DFT results

[DFT (PBEsol)] PtSbS₃ (C2/m) (remark: doubtful: it includes the strain energy of another functional's geometry): heat of formation = -0.22 eV per atom
[DFT (LDA)] TaRe (Cmmm), -0.5% uniaxial strain along [010]: cell parameter a = 3.146 Å, unit cell dimension b = 4.487 Å, c-axis length = 4.412 Å, ρ = 19.58 g/cm3, mean nearest-neighbour (NN) spacing = 2.709 Å, d_min(Ta–first shell) = 2.709 Å
[DFT (r2SCAN)] ordered Sn₀.₄Ge₀.₆S₀.₂Se₀.₈ (Cm), -0.5% (001) biaxial strain: cell parameter a = 12.64 Å, unit cell dimension b = 5.783 Å, c-axis length = 9.027 Å, ρ = 5.376 g/cm3, mean nearest-neighbour (NN) spacing = 2.584 Å, d_min(Ge–first shell) = 2.431 Å
[DFT (PBE)] high quartz (SiO₂): m_e* = 0.51 m₀ [experimental value: SiO2 (amorphous): electron mass = 0.5 m_e (film, tunnelling effective mass, thermally grown thin oxide, Fowler-Nordheim tunnelling)]